Simulation summary

ordered Hf₀.₅Ti₀.₅H₂ (R3̄m, No. 166), zirconium incorporated on the hafnium sublattice, 25% Zr substitution
functional: revPBE
density of states N(E) averaged over approximately EF ± 0.4 eV: 0.393 states/eV per atom

CGeSi₂ (R3m, No. 160)
functional: SCAN
density of states N(E) averaged over approximately EF ± 0.4 eV: 0.136 states/eV per atom

HfTaTe₄ (P3̄m1, No. 164)
functional: r²SCAN+rVV10
density of states N(E) averaged over approximately EF ± 0.4 eV: 0.411 states/eV per atom

O₁₈TlW₆ (P6mm, No. 183)
functional: revPBE
remark: doubtful
density of states N(E) averaged over approximately EF ± 0.4 eV: 0.080 states/eV per atom

Co₃FeMnNi₃ (P4̄m2, No. 115), copper incorporated on the cobalt sublattice (next to 4 Co, 4 Fe and 4 Ni), 16.7% Cu substitution
functional: WC
density of states N(E) averaged over approximately EF ± 0.4 eV: 1.107 states/eV per atom
spin polarization ratio near the Fermi energy: -9.36 %
M_tot per cell: 21.42 μB
maximum site-projected spin moment: 2.824 μB

C₂TaV (R3̄m, No. 166)
functional: r²SCAN+rVV10
density of states N(E) averaged over approximately EF ± 0.4 eV: 0.409 states/eV per atom

Pd₂TiZn (P4/mmm, No. 123), manganese incorporated on the titanium sublattice, 25% Mn substitution
functional: LAK
density of states N(E) averaged over approximately EF ± 0.4 eV: 0.522 states/eV per atom
spin polarization ratio near the Fermi energy: 14.44 %
M_tot per cell: 6.014 μB
maximum site-projected spin moment: 4.161 μB

Hf₂N₆Ta₃Zr (P3m1, No. 156)
functional: r²SCAN+D3(BJ)
density of states N(E) averaged over approximately EF ± 0.4 eV: 0.286 states/eV per atom